DFT results

Within PBEsol, a neutral interstitial copper atom in InGa2AlAs4 (C2/m, No. 12) (cell size N_atoms = 32) is found to have a density of states within about 0.4 eV of the Fermi level of 0.343 states/eV per atom. Within PBEsol, a (010)-oriented Ca2VO4 surface (Pbam, No. 55) (slab thickness = 9.2 Å) is found to have a net magnetic moment of 0.14 μB per atom. Within PBEsol, In5SnSbAs2Te (P1, No. 1) is found to have a theoretical band gap of 0.00 eV. Within r²SCAN, a neutral Se vacancy (site 2 of 4) in ZnSe (R3m) (32-atom cell, Se-rich) is found to have a formation energy of 3.99 eV. Within r²SCAN, Ti6VSb2 (P-62m) is found to have a density of states within about 0.4 eV of the Fermi level of 0.957 states/eV per atom. Within HSE06, GaAlSSe2 (Cc, No. 9) is found to have a lattice constant a of 6.623 Å, a lattice constant b of 11.69 Å, a lattice constant c of 6.672 Å, a density of 3.891 g/cm³, a mean distance to the nearest neighbour of 2.291 Å and a β of the conventional cell of 108.6 °. NbW3S6Se2 (Imm2) was studied in r2SCAN+D3(BJ), where its lattice constant a equals 3.245 Å, its lattice constant b equals 24.88 Å and its lattice constant c equals 5.615 Å. Within optB88-vdW, a (110)-oriented Sc5ZrIn4 surface (P4/mmm, No. 123) (slab thickness = 9.3 Å) is found to have a density of states within about 0.2 eV of the Fermi level of 0.932 states/eV per atom.